Computed values

Ba₃Mo₂O₇ (space group I4/mmm, no. 139), neutral C at an interstitial site, supercell of 24 atoms by DFT (PBEsol) => maximum atomic displacement in the host lattice 0.180 Å